Computed values

crystal & symmetry & case & method & remark & aluminum-27 A-tensor principal value closest to zero [MHz] & ²⁷Al principal hyperfine constant A$_{ii}$ (middle in magnitude) [MHz] & aluminum-27 A-tensor principal value with the largest magnitude [MHz] \\
\hline
α-Al2O3 & R-3c & C on O's site next to N on O's site, charge +2, spin 1/2, about C1 symmetry, nucleus: Al with 4 O at 1.78 to 2.06 Å, 1 N at 1.97 Å and 1 C at 2.14 Å, 2.14 Å from the atom with the most spin & HSE & the isotropic part lacks core polarization & 3.26 & -9.38 & -10.4 \\